[harmonic transition-state theory on RPBE//rev-vdW-DF2] the reaction CH4* → CH3* + H* on Si/Ti-terminated C54-TiSi2(131) (axes a < b < c): log10(kf/s⁻¹) at 200 °C = 2.8, log10(kf/s⁻¹) at 300 °C = 4.4, log10(kf/s⁻¹) at 400 °C = 5.6, 300 °C reverse rate constant per site at unit coverages, log10(k/s⁻¹) = 9.3, log₁₀ of the surface reaction probability per collision from the gas phase at 300 °C = -9.7
[DD-r2SCAN] β-gallia [C2/m, #12], Au replacing Ga, global-minimum configuration found for each charge state (remark: not checked against measurements): relaxation volume in charge state +2 with the Fermi level at the valence band maximum = 4.0 Å3, relaxation volume in charge state +2 with the Fermi level at the conduction band minimum = 18.4 Å3, dE_f/dε_∥ ((001) biaxial strain, tension positive, charge state +2, EF = E_VBM) = -44 meV/%, first derivative of the defect formation energy with respect to tensile strain, [100] uniaxial stress, q = +2, Fermi level pinned at the top of the valence band = 14 meV/%
[r2SCAN+rVV10] single-layer PtSe2 stacked on polar single-layer Ga2S3 with the α-In2Se3 structure, 1×1 on 1×1 unit cells, mismatch taken up by the polar layer, its dipole directed away from PtSe2, which is on the side with sixfold coordination (remark: not checked against measurements): valence band offset (PtSe2 VBM minus polar-layer VBM) = 1.405 eV, valence band maximum of PtSe2 relative to the vacuum level below the polar layer = -4.424 eV, conduction-band offset (CBO) of PtSe2 with respect to the polar layer = 0.974 eV, PtSe2 CBM referenced to the vacuum level on the polar-layer side = -2.764 eV
[DFT (r2SCAN)] β-trisilicon tetranitride [P63/m, #176], Ge replacing Si paired with a missing Si atom, charge q = -2, host site N (CN 3, d(N–Si) = 1.73 Å) (remark: such values missed their lab check): initial-state N 1s core-level shift ΔEB with respect to the perfect crystal for the atom at 1.3 Å from the defect centre = 0.40 eV, initial-state N 1s core-level shift ΔEB with respect to the perfect crystal for the atom at 2.2 Å from the defect centre = -0.68 eV, initial-state Si 2p core-level shift ΔEB with respect to the perfect crystal for the atom at 2.3 Å from the defect centre = -0.60 eV, mean initial-state N 1s binding energy shift of 2 atoms at 2.6 Å from the defect centre, relative to the pristine crystal = -0.90 eV, initial-state N 1s core-level shift ΔEB with respect to the perfect crystal for the atom at 2.7 Å from the defect centre = 0.65 eV, mean initial-state N 1s binding energy shift of 2 atoms at 2.9 Å from the defect centre, relative to the pristine crystal = -3.36 eV